Computed values

1. 4H-carborundum, ruthenium in an interstitial position (Ru(i)): DFT-HSE06 minimum Ru–Si interatomic distance in charge state +2 2.16 angstrom, minimum Ru–Si interatomic distance in charge state +1 2.14 angstrom, minimum Ru–C interatomic distance in charge state -1 1.99 angstrom, minimum Ru–C interatomic distance in charge state -2 2.09 angstrom